rSCAN gives tetragonal MoNi (space group P4/mmm) (+0.8% biaxial strain in the (001) plane) a calculated band gap of 0.00 eV.